{"compound": "hydroxylated (-111)-oriented monoclinic HfO₂ surface with 2.3 × 10¹⁴ terminal and 2.3 × 10¹⁴ bridging OH per cm²", "system": "band of the Hf-O stretch of OH bonded to Al and Hf (one mode per cell) at the reacting site after the step O-H* + AlEt3 → O-AlEt2* + C2H6, slab model with a cell area of 1.3 nm²", "method": "r²SCAN+rVV10", "remark": "such values missed their lab check in r2SCAN+rVV10; the product may have lower forms", "ν̃_harm [cm-1]": 434, "ν̃_harm with H replaced by ²H [cm-1]": 405}
{"compound": "hydroxylated α-cristobalite SiO₂(101) (single silanols, 4.9 OH/nm²)", "system": "band of the Si-O stretch of OH bonded to Si (mixed with the bend of OH bonded to Si; motion of the slab's own bonds; the lower in wavenumber of 2 such; 2 modes per cell) at the reacting site before the step O-H* + Ir(MeCp)(chd) → O-Ir(chd)* + MeCpH (chd = 1,3-cyclohexadiene), slab model with a cell area of 1.6 nm²", "method": "PBEsol", "remark": "not checked against measurements", "IR intensity per cell with the field normal to the surface [km/mol]": 180}